GAM run on ordered Sc0.25In0.25Al0.5N (R3m) finished: calculated band gap = 1.5 eV
r²SCAN run on Co3Cu (P4/mmm) (remark: without LO-TO splitting) finished: highest zone-center phonon frequency = 281 cm⁻¹
HSE run on PbZrO3 (R-3c), in the BaZrO3 lattice finished: mean distance from the Pb site to its 12 nearest neighbours = 2.975 Å
r²SCAN run on PbGe4SeTe4 (I4/mmm) finished: calculated smallest direct gap = 0.421 eV